{"compound": "gaseous NiI", "system": "name: nickel monoiodide", "method": "ωB97M-V without VV10//ωB97X-D3(BJ)", "dipole moment [D]": 4.71}
{"compound": "gas-phase dissociative electron attachment e⁻ + SnMe3(NC4H8) → SnMe3⁻ + NC4H8", "system": "ligand: pyrrolidino", "method": "ωB97M-V//ωB97X-D3(BJ)", "remark": "not checked against measurements", "thermochemical onset at 0 K [eV]": 1.13}
{"compound": "amorphous InGaZnO4 of low density (5.24 g/cm³)", "system": "O atom (bonded to 1 Ga and 3 Zn; 3.74 Å from the defect) at an O vacancy (charge +2; the missing O was bonded to 1 In, 1 Ga and 1 Zn; nearest metals In at 1.8 Å, Zn at 2.1 Å, Ga at 2.5 Å, Zn at 2.8 Å and Zn at 3.1 Å)", "method": "DFT (r2SCAN)", "remark": "such values missed their lab check; a learned potential made the glass; includes a lasting rearrangement of the glass", "NQCC C_Q for ¹⁷O [MHz]": 1.71, "EFG tensor asymmetry": 0.84}
{"compound": "reaction of [Au(H2O)4]³⁺ with C3H3N2⁻ in water to give [Au(C3H4N2)(OH)(H2O)2]²⁺ and H2O", "system": "ligand, in any protonation state: imidazole", "method": "PBE0-D3(BJ)/SMD//B3LYP-D4 with no outer waters", "remark": "the same calculation in ωB97M-V/SMD missed its lab check; the method's mean absolute error on like measurements is 8.8 log units", "log K for binding at 25 °C": 56.6}
{"compound": "isolated neutral Nb–Ba atom pair", "system": "lowest state found, impact parameter b = 0, vs. Ecm", "method": "scalar-relativistic ωB97M-V", "remark": "not checked against measurements", "closest-approach distance at 1000 eV [Å]": 0.711, "closest-approach distance at 3000 eV [Å]": 0.510}
{"compound": "Rh(110) slab with a single C-for-Rh substitution at 1.2 Å depth", "system": "off-site relaxation of C", "method": "RPBE on rescaled rev-vdW-DF2 geometries", "remark": "the same calculation in rev-vdW-DF2 missed its lab check on pure metals", "C-on-Rh formation energy E_form (chemical potentials: gas-phase CH4 − 2 H2 for C, elemental solid for Rh) [eV]": 2.56, "solute segregation energy (zero at the corresponding site 5.2 Å deep, negative where this site is more stable) [eV]": -0.86}
{"compound": "monoclinic HfO2", "space_group": "P21/c", "system": "interstitial Ta, net spin 1 μB at charge -2 and 0 μB at charge -3", "method": "hybrid DFT (HSE06)", "remark": "one charge is never the lowest (negative U); the carrier changes its orbital on the way; such barriers missed their lab check, and real ones can be far lower", "ΔEb for electron capture, q = -2 (classical, from potential energy curves along the configuration coordinate) [eV]": 0.17, "Marcus electron-capture barrier, q = -2 [eV]": 0.11}
{"compound": "process WCl3Br(g) + e⁻ → WCl3(g) + Br⁺(g) + 2e⁻", "method": "PBE0-D3(BJ)//ωB97X-D3(BJ)", "remark": "not checked against measurements", "thermochemical onset at 0 K [eV]": 15.00}
{"compound": "single Ir adatom on bare CoSi2(111), ending in a Si-Co-Si trilayer", "method": "r2SCAN+rVV10", "shortest adatom–Si bond length at the global-minimum site [Å]": 2.29, "elevation above the unadsorbed surface's outermost atom at the energetically lowest site [Å]": 0.68, "q_Bader at the most stable adsorption site [e]": -1.62, "magnitude of the adatom's Hirshfeld magnetic moment (spin only) at the lowest-energy site [μB]": 0.00}
{"compound": "titanium aluminum nitride (Ti2AlN)", "space_group": "P6_3/mmc", "system": "relaxed using the r2SCAN functional", "method": "LAK + Boltzmann transport with a constant mean free path", "remark": "the same calculation in r2SCAN missed its lab check", "apparent carrier density 1/(e·abs(⟨RH⟩)) at 295 K [×10²² cm⁻³]": 7.90, "Hall mobility per nm of mean free path at 295 K [cm²/(V s)]": 0.580}
{"compound": "clean TiN(100) surface", "system": "reaction [C2H6N]* + Ru(PhEt)(Et-chd) → [C2H6N]Ru(PhEt)* + Et-chd (Ru(PhEt)(Et-chd) = (1-ethyl-1,4-cyclohexadiene)(ethylbenzene)ruthenium) at a full inhibitor layer of bis(dimethylamino)dimethylsilane (bound by SiMe2(NMe2)2 → SiC4H12N* + C2H6N*; 1.1 per nm²), less one molecule per cell,, simulation cell cross-section 1.78 nm²", "method": "r2SCAN+rVV10", "remark": "not checked against measurements; from a constrained structure, not a true saddle; its electronic state is in doubt", "energy of the transition state with respect to the separated reactants [eV]": 2.50, "ΔE‡ (from the adsorbed state) [eV]": 3.74}
{"compound": "boron-doped amorphous silica (4 B per 15 Si, Si30B8O72 supercell)", "system": "one Ar atom, one amorphous cell, at its Si7B1O8 ring bottleneck, nearest atom 1.94 Å from the center in the gas-free matrix, minimum penetrant–matrix distance Ar–O 2.65 Å", "method": "r2SCAN+rVV10", "remark": "the glass is a bond-switching model", "site-to-site jump distance across the barrier [Å]": 5.2, "maximum host-atom displacement between the endpoints of the migration step [Å]": 0.3, "activation energy for that single hop out of the shallower well (coarser computational settings) [eV]": 1.06, "energy barrier for that single jump from its lower-energy side at coarser settings [eV]": 1.49}
{"compound": "trivalent Si center back-bonded to two Si atoms and one O atom near the Si(001)/HfSiO4 interface", "system": "0.6 Å into the Si from interface 2, the lower (001) face of Si against HfSiO4, total charge 0, reaction: Si• + HF → Si-F + H", "method": "HISS", "remark": "one path at one site in one model; the released atom ends up bonded, not free; an end point may not be fully relaxed; the path dips below its start; not checked against measurements", "total-energy change from initial to final state [eV]": -0.70}
{"compound": "YCl2⁺ formation from gas-phase YCl2I (e⁻ + YCl2I → YCl2⁺ + I + 2e⁻)", "method": "ωB97M-V//ωB97X-D3(BJ)", "remark": "not checked against measurements", "thermochemical onset at 0 K [eV]": 10.37}
{"compound": "SiH2Cl(ads) → SiH2(ads) + Cl(ads) on the Ni(111) surface", "method": "r2SCAN+rVV10//rev-vdW-DF2", "remark": "not checked against measurements", "reaction energy with each species adsorbed separately [eV]": -0.41}
{"compound": "tantalum disilicide", "space_group": "P6_222", "system": "F interstitial defect (F_i), another low-energy site, F with 2 Si and 1 Ta neighbors, 1.16 Å from the nearest ideal Si lattice position", "method": "DFT (r2SCAN)", "remark": "not checked against measurements", "E − E_ref (no ZPE, ref. = most stable site in r2SCAN, with F adjacent to 1 Si + 2 Ta) [eV]": 0.16}
{"compound": "gas-phase reaction InMe2(NEtMe) → InMe(NEtMe) + Me", "method": "a collision-limit estimate on ωB97M-V//PBE0-D3(BJ)", "remark": "not checked against measurements", "log10 of an upper bound on the high-pressure rate constant in s⁻¹ at 200 °C": -12.1, "log10 of an upper bound on the high-pressure rate constant in s⁻¹ at 300 °C": -6.9, "log10 of an upper bound on the high-pressure rate constant in s⁻¹ at 400 °C": -3.2}
{"compound": "tetragonal HfO2 (P42/nmc) with cation sites 6.25% occupied by Y and O sites 1.56% vacant for compensation and 3.12% vacant uncompensated", "system": "zero external stress, random alloy modelled by one Hf30Y2O61 SQS", "method": "HSE06 on r2SCAN+rVV10 geometries", "remark": "not checked against measurements; an electronic state is unsure", "E_HOMO − E_HOMO(polar Pca2_1 phase), anion-aligned [eV]": 0.39, "anion-aligned conduction band edge, with the polar Pca21 phase's conduction band edge as zero [eV]": 0.87}
{"compound": "gas-phase reaction Hf(CH3O)(MeCp)2(CH3) + HOSiH2OSiH2OH → Hf(OSiH2OSiH2OH)(MeCp)2(CH3) + CH3OH", "system": "second reactant: a molecular model of a pair of neighbouring silanols; surface modeled: silica", "method": "ωB97X-D3(BJ)", "298 K reaction entropy at 1 bar [J/(mol K)]": -39.9, "ΔZPE_rxn [kJ/mol]": 2.9}
{"compound": "LiPt intermetallic", "space_group": "P-6m2", "system": "relaxed using the r2SCAN functional", "method": "r2SCAN + SOC + Boltzmann transport with a constant mean free path", "remark": "not checked against measurements", "three-axis average of the transverse orbital MR at a field-mean free path product of 100 T nm [%]": 0.47, "three-axis average of the transverse orbital MR at a field-mean free path product of 1000 T nm [%]": 14, "orbital Δρ/ρ (B ∥ I, three-axis average, Bℓ = 100 T nm) [%]": 0.015, "orbital Δρ/ρ (B ∥ I, three-axis average, Bℓ = 1000 T nm) [%]": 0.41}
{"compound": "gaseous GaCl3(py)", "system": "name: trichloro(pyridine)gallium", "method": "B2GP-PLYP-D3(BJ)//ωB97X-D3(BJ)", "remark": "not checked against measurements", "vertical ionization energy [eV]": 10.69, "adiabatic ionisation energy [eV]": 9.71, "electron affinity (vertical) [eV]": 0.73, "adiabatic electron affinity (EA_a) [eV]": 1.24, "anion vertical detachment energy [eV]": 1.54}
{"compound": "free-standing (001)-cut slab of Pbca TiO2 (brookite) containing 6 layers of metal atoms", "system": "indexed with a = 9.2 Å, b = 5.4 Å, c = 5.1 Å, O adatoms in a peroxo configuration, 2 per 50 Å² cell on each face", "method": "LDA on r2SCAN+rVV10 geometries", "remark": "not checked against measurements", "surface energy σ (mean of both faces, relative to the crystal and free O2 at 0 K) [J/m2]": 1.33, "reaction energy per O added to the bare film as a peroxide from O2 (negative if favourable) [eV]": 0.011, "abs. face-to-face vacuum-level offset [eV]": 0.07}
{"compound": "clean Cu(111) surface", "system": "reaction Hf(OtBu)4 → Hf(OtBu)3* + OtBu* (Hf(OtBu)4 = tetrakis(tert-butoxo)hafnium) at a full inhibitor layer of butylphosphonic acid (bound by BuPO3H2 → PC4H10O3* + ½ H2; 5.4 per nm²), less one molecule per cell,, simulation cell cross-section 1.48 nm²", "method": "r2SCAN+rVV10", "remark": "not checked against measurements; a surface atom is drawn up, over an unknown barrier; from a constrained structure, not a true saddle; the inhibitors move aside, over an unknown barrier; the reference layer relaxed to a lower form", "energy of the transition state with respect to the separated reactants [eV]": 3.10, "ΔE‡ (from the adsorbed state) [eV]": 3.87, "ETS(inhibited) − ETS(uninhibited), each at its best site [eV]": 4.13}
{"compound": "H2O on O-precovered Mo(110) (half monolayer, threefold hollows, 2×1 periodicity)", "system": "adsorbed without dissociation, 0.89/nm²", "method": "RPA@PBEsol//r2SCAN+rVV10", "remark": "not checked against measurements", "adsorbate binding energy Eb (more negative = stronger binding) [eV]": -0.59}